First-principles data

amorphous gallium zinc oxide with an atomic Ga:Zn ratio of 1:1, Ga atom (bonded to 4 O; 3.73 Å from the defect) at an O vacancy holding one H (charge -1; as H on metal; the missing O was bonded to 2 Ga and 2 Zn; nearest metals Ga at 1.5 Å, Ga at 1.6 Å, Zn at 1.9 Å, Zn at 2.4 Å and Zn at 2.9 Å) by DFT-r2SCAN (remark: not checked against measurements; a learned potential made the glass; metals trap two of the electrons, and in HSE06 such forms are almost never as stable as charge +1; without the cell's charged background, about 0.2 eV higher per unit of positive charge; with the core hole its sign may differ) -> initial-state Ga 1s core-level binding energy shift relative to the Ga average in the defect-free film -0.43 eV, defect-induced initial-state shift in the Ga 1s binding energy of the same atom -0.12 eV
transition state of the gas-phase silylation ScCp3 + SiH4 → Sc(SiH3)Cp2 + CpH, on the S = 0 spin surface by ωB97X-D3(BJ) -> modulus of the imaginary frequency ω‡ 1149 cm-1, Sc–H distance for the extra bond between the two reactants 1.96 Å, Mayer bond order of the additional Sc–H bond between the two reactants 0.19, Hirshfeld fragment charge (first reactant) 0.12 e
gas-phase ion-pair formation e⁻ + ScCl3(OMe2) → ScCl2(OMe2)⁺ + Cl⁻ + e⁻ by r²SCAN-D4//ωB97X-D3(BJ) (remark: not checked against measurements) -> thermochemical threshold at 0 K 7.66 eV
amorphous SiO2 with 4.1 OH per nm², reaction [C4H7O2]* + MoCl5 → Cl* + [C4H7O2]MoCl4 at a full inhibitor layer of butanoic acid (bound by nPrCOOH + OH* → C4H7O2* + H2O; 3.4 per nm²), 1.45 nm² cell by optB88-vdW//r²SCAN+rVV10 (remark: not checked against measurements; an unconfirmed saddle; one patch of a glass that a learned potential made; the slab has a lower form) -> transition-state energy relative to the separated reactants 0.42 eV, reaction barrier from the adsorbed state 1.85 eV
non-crystalline In–Ga–Zn oxide with [In]:[Ga]:[Zn] = 4:1:1, In atom (bonded to 6 O; 3.98 Å from the defect) at an O vacancy holding one H (charge +1; as H on metal; the missing O was bonded to 2 In and 1 Ga; nearest metals In at 2.0 Å, In at 2.2 Å, Ga at 2.9 Å, In at 3.3 Å and In at 3.9 Å) by DFT-r2SCAN (remark: not checked against measurements; a learned potential made the glass; includes a lasting rearrangement of the glass; without the cell's charged background, about 0.2 eV higher per unit of positive charge; with the core hole its sign may differ) -> initial-state In 1s core-level binding energy shift relative to the In average in the defect-free film -0.41 eV, defect-induced initial-state shift in the In 1s binding energy of the same atom -0.04 eV
the reaction MoO2(HCl)(NH)Cl* → MoO2(NH)Cl* + HCl* on Mo/N-terminated β-Mo2N(001) by optB88-vdW//rev-vdW-DF2 (remark: this method puts whole depositions too far uphill; the program warned about an electronic state) -> ΔE$_{r}$ (each adsorbed species calculated separately) -0.07 eV
Ti$_{3}$AlC–monoclinic HfO$_{2}$–Ti$_{3}$AlC junction with all three layers (001)-oriented, model's 3 Hf atoms bonded to five O and one Al in the monoclinic HfO2(001) in a stack by PBEsol on r²SCAN geometries (remark: atoms' shifts narrowly missed their lab check; one small model of the interface; the stack's own moments are left out; the shift's zero is unsure by a few tenths of an eV; the frozen core made Hf's shifts 21% too large in test molecules) -> average initial-state Hf 4f core-level shift relative to the mean binding energy 3–5.5 Å from the metal in monoclinic HfO$_{2}$(001) -0.23 eV, min. initial-state Hf 4f BE shift vs. the mean line in m-HfO$_{2}$(001) at 3–5.5 Å from the metal -0.30 eV, max. initial-state Hf 4f BE shift vs. the mean line in m-HfO$_{2}$(001) 3–5.5 Å from the metal -0.18 eV
reaction Si(OH)$_{2}$(CH$_{3}$)(OSi(OH)$_{3}$) + HF → SiF(OH)$_{2}$(CH$_{3}$) + Si(OH)$_{4}$ in aqueous solution, 1 M undissociated species in pure water, implicit solvent only by ωB97M-V/C-PCM//B3LYP-D4 (remark: checked against only a few measurements) -> reaction Gibbs energy Δ$_{r}$G at 25 °C -30.2 kJ mol⁻¹
gas-phase ion-pair formation e⁻ + GaMe2(iPr) → GaMe(iPr)⁺ + CH3⁻ + e⁻ by CCSD(T)//ωB97X-D3(BJ) (remark: not checked against measurements) -> thermochemical threshold at 0 K 9.01 eV
SrTiO$_{3}$ (perovskite, 8 f.u. cell, 4 Ba in place of Sr), one quasi-random cell, (001) film clamped to the lattice of SrMoO3, space group Cc, pseudocubic axes a ≤ b by DFT (LDA) (remark: the same calculation in PBEsol on the r2SCAN+rVV10 structure missed its lab check; for one orientation of the dopants) -> a-axis high-frequency permittivity ε$_{∞}$ 6.19, clamped-ion permittivity along the b axis 6.19, high-frequency relative permittivity parallel to the c axis 6.44
freestanding Hf$_{0.5}$Zr$_{0.5}$O$_{2}$ membrane with (111) faces and 5 cation layers, derived from the polar oIII polymorph (Pca2_1), [001] polar axis, Hf and Zr on alternating atomic planes, H$_{2}$O adsorbed on both surfaces at 5 per 45 Å² each by PBEsol on r²SCAN+rVV10 geometries (remark: the same calculation in r2SCAN+rVV10 missed its lab check; includes the effect of the field from its faces' net charge) -> total-energy change on adsorption per H$_{2}$O added to the pristine slab (negative if stabilizing) -1.058 eV
Si dangling bond back-bonded to two Si and one O near the Al$_{2}$O$_{3}$/Si(001) interface, 0.6 Å into the Si from interface 1, the upper (001) face of Si against Al2O3, total charge 0, reaction: Si-H → H in one of that atom's back bonds by HSE06 + transition-state theory with a kT/h prefactor (remark: one path at one site in one model; this method missed its lab check) -> log10 k$_{f}$ (k$_{f}$ in s⁻¹, ZPE-corrected) at 125 °C -12.5, log10 k$_{f}$ (k$_{f}$ in s⁻¹, ZPE-corrected) at 400 °C -1.9
clean Cu(111) surface, Si atom (in ClH2Si; bonded to 2 H and Cl, and to 3 Cu of the surface) of reacted SiH3Cl (split into ClH2Si (on Cu) and H (on Cu)), adsorbed at an areal density of 1.14/nm² by PBEsol ΔSCF on r²SCAN+rVV10 geometries (remark: its lab check passed, but had no case like this; other products may be lower) -> Si 2p3/2 core-level binding energy (CLBE, Fermi-level reference, aligned to one measured peak) 100.29 eV
gaseous Cu(acac)(NH3)⁺, doublet, cation of: (acetylacetonato)(ammine)copper by ωB97X-D3(BJ) -> net Hirshfeld charge on the Cu atom 0.72 e, net Hirshfeld charge on the acetylacetonato ligand -0.03 e, q$_{Hirshfeld}$(NH3) 0.30 e, Hirshfeld spin population on the Cu atom 0.64, Hirshfeld spin population on the acetylacetonato ligand 0.33, spin population on the ammine ligand from Hirshfeld analysis 0.03
the reaction Ta(NH2)F4* → Ta(NH2)F3* + F* on N-terminated ε-TaN(10-11) by harmonic transition-state theory on optB88-vdW//rev-vdW-DF2 (remark: the same calculation in rev-vdW-DF2 missed its lab check on barriers) -> 200 °C forward rate constant, log10(k/s⁻¹) 10.3, 300 °C forward rate constant, log10(k/s⁻¹) 10.8, 400 °C forward rate constant, log10(k/s⁻¹) 11.1, log10 of the reverse rate coefficient in s⁻¹ per surface site at 300 °C, for unit coverages of the reacting species 1.4
TiTaN$_{2}$ in I4$_{1}$/amd, no. 141, ruthenium interstitial defect, ordered phase of the alloy by optB86b-vdW on r²SCAN geometries (remark: not checked against measurements) -> impurity formation energy of Ru with μ_Ru = E$_{bulk}$(Ru) 8.10 eV